DFT results

Task: estimate the r²SCAN on r²SCAN+rVV10 geometries result for a surface Ir atom (bonded to H and 9 Ir; 1.2 Å below the adsorbate-free surface's top heavy atom; one of 3 alike) beside intact adsorbed Al(NMe2)3 on Ir(111) slab with a p(2×2) array of O adatoms in threefold fcc positions (¼ monolayer) (at a coverage of 0.98/nm²).
Answer: Q_Bader of Ir (ground state) -0.04 e and Bader charge on Ir in the core-hole state, including the charge of the hole -0.20 e

Q: What does DFT (r2SCAN) give for diffusion of interstitial Ir in NbSi2 in P6_222?
A: The Bader charge on Ir in the most stable configuration is -3.12 e, the μ(Ir) in the lowest-energy state is 0 μB, the ΔV_rel (ground state) is 22.6 Å^3, the d_min(Ir-Si) in the lowest-energy configuration is 2.23 angstrom and the d_min(Ir-Nb) in the lowest-energy configuration is 2.75 angstrom.